First-principles data

reaction AlH2(N(CH3)3)* → AlH(N(CH3)3)* + H* on Al-terminated γ-TiAl(110) by RPBE//rev-vdW-DF2 => reaction barrier measured from the adsorbed reactant 0.26 eV
bare Co(0001), surface Co atom (bonded to H and 9 Co, and to S of the adsorbate; 0.2 Å above the adsorbate-free surface's top heavy atom; one of 2 alike) beside reacted H2S (split into S (on Co) and 2 × H (on Co)), coverage 1.19 per nm² by RPBE ΔSCF on r²SCAN+rVV10 geometries (remark: other products may be lower; about the mean of a spin-split line) => ΔBE(Co 2p3/2) vs. the substrate peak -0.09 eV
MoNF2* dissociation to MoF2* and N* on β-Mo2N(001) (Mo/N termination) by r²SCAN+rVV10//rev-vdW-DF2 (remark: the same calculation in rev-vdW-DF2 missed its lab check; the saddle has no imaginary mode on a rigid slab; the barrier may be too low, as DFT didn't follow the whole path) => reaction barrier measured from the adsorbed reactant 1.29 eV
amorphous In-Zn oxide (In:Zn = 1:3), O atom (bonded to 4 Zn; 3.39 Å from the defect) at an O vacancy (charge +2; the missing O was bonded to 2 In and 1 Zn; nearest metals In at 2.3 Å, Zn at 2.3 Å, In at 2.7 Å, Zn at 2.8 Å and Zn at 2.9 Å) by HSE06 on r²SCAN geometries (remark: such values missed their lab check; a learned potential made the glass; the sign means little, as η is near 1) => ¹⁷O quadrupolar coupling constant C_Q -2.18 MHz
reaction TiHCl3(g) → TiCl3(g) + H(g) by PBE0-D3(BJ)//ωB97X-D3(BJ) (remark: not checked against measurements) => bond dissociation energy at 0 K 1.99 eV
a-InGaZnO (In:Ga:Zn = 5:1:6), Zn atom (bonded to 4 O; 2.42 Å from the defect) at interstitial H (charge -1; as a hydroxyl; nearest metals Zn at 2.4 Å, Zn at 2.5 Å, In at 2.5 Å, Zn at 2.5 Å and In at 2.9 Å) by r2SCAN meta-GGA (remark: such values missed their lab check; a learned potential made the glass; metals trap two of the electrons, and in HSE06 such forms are almost never as stable as charge +1; includes a lasting rearrangement of the glass) => C_Q(⁶⁷Zn) -23.2 MHz, EFG asymmetry parameter η 0.57
a-InGaZnO (In:Ga:Zn = 1:3:2), O atom (of a hydroxyl; neighbours Ga at 1.83 Å (which has 4 O), Zn at 2.19 Å (3 O); H at 0.979 Å; 0.98 Å from the defect) at interstitial H (charge -1; as a hydroxyl; nearest metals Ga at 2.3 Å, Zn at 2.5 Å, Ga at 2.8 Å, Zn at 2.8 Å and Ga at 2.9 Å) by LAK ΔSCF on r²SCAN geometries (remark: a learned potential made the glass; metals trap two of the electrons, and in HSE06 such forms are almost never as stable as charge +1; without the cell's charged background, about 0.2 eV higher per unit of positive charge) => O 1s chemical shift in binding energy, referenced to the average of all O sites in the defect-free film 1.35 eV
amorphous form of InGaZnO4, Ga atom (bonded to 4 O; 3.46 Å from the defect) at an O vacancy (charge 0; the missing O was bonded to 1 In and 3 Zn; nearest metals Zn at 1.7 Å, Zn at 1.9 Å, In at 2.0 Å, Zn at 2.5 Å and Ga at 3.5 Å) by HSE06 on r²SCAN geometries (remark: such values missed their lab check; a learned potential made the glass; it may ionize in a larger cell) => gallium-71 quadrupolar coupling C_Q 20.5 MHz